DFT results

Formula & Symmetry & Theory & Maximum polar LO phonon wavenumber [cm^-1] \\
\hline
Tm$_6$ReO$_{12}$ & R$\bar{3}$ & r2SCAN and HSE06 & 710 \\
Sr$_3$La$_4$O$_9$ & Cc & r2SCAN & 542 \\
BaCa2As2 & P-3m1 & r2SCAN and r2SCAN+rVV10 & 242 \\
BaLa$_2$PdO$_5$ & P4/mbm & r2SCAN & 660 \\
BeS & P63mc & r2SCAN & 674 \\
ZrWMoO8 & P3m1 & r2SCAN and r2SCAN+rVV10 & 1039 \\
HoAgSe$_2$ & P2$_1$2$_1$2$_1$ & r2SCAN & 208 \\
C$_{16}$H$_{10}$CdCl$_2$N$_{10}$S$_2$ & P$\bar{1}$ & r2SCAN and r2SCAN+rVV10 & 3275 \\